| Formula | Space group | Case | Theory | Remark | Magnetic moment [μB/atom] |
|---|---|---|---|---|---|
| WMnMg₂O₆ | P2₁/c, monoclinic | in the ferromagnetic phase | HSE06 hybrid DFT | - | 0.50 |
| Pb₂V | P6₂22, hexagonal | - | AM05 | not the ground state | 0.93 |
| CrLaCl₂F₄ | I4/mmm, tetragonal | (001) biaxial strain, ε = -1% | DFT (PBEsol) | - | 0.38 |
| RuIrO₃ | Pm3̄m, cubic | - | revTPSS | doubtful | 0.34 |
| RhCoCuF₆ | P312, trigonal | 120° spin spiral | HSE06 hybrid DFT | - | 0.00 |
| MnBPb | P2₁/m, monoclinic | up-up-down-down magnetic structure | DFT-LDA | - | 0.00 |
| Mn₂BaF₆ | P3̄1m, trigonal | UUD spin structure | r2SCAN meta-GGA | - | 0.37 |
| FeCo9Zn2 | P4/mmm | - | DFT (PBEsol) | - | 1.32 |
| Mn₂FeSi₂ | Immm, orthorhombic | lattice fixed to that of FeTi₂Si₂ | r2SCAN meta-GGA | - | 1.65 |
| MnPt7 | I4/mmm | - | LDA (VWN) | - | 0.53 |
| Pd₇Cr₃ | C2/m, monoclinic | spins antiparallel between neighbouring (010) planes | r2SCAN meta-GGA | - | 0.00 |
| BaCaIr2O8 | C2 | - | BLYP | - | 0.15 |
| Mo2Ir3Co3 | Pm | +1.5% uniaxial strain along [100] | r2SCAN meta-GGA | - | 0.43 |
| NiGa2S4 | C2/m | -4.5% biaxial strain in the (001) plane, other dimensions held | r2SCAN+D3(BJ) | - | 0.00 |
| InMnAsSe | R3m, rhombohedral | - | DFT-LDA | not the ground state | 1.25 |
| Mn2GeCl6 | P-31m | - | TASK | - | 1.11 |